hybrid DFT (HSE06) run on TiNb4 [C2/m] (remark: without LO-TO splitting) finished: highest-frequency Γ mode without LO–TO splitting = 192 cm-1
DFT (r2SCAN) run on AgHg2BS4 [Pmn21] finished: volume per atom = 20.8 Å³/atom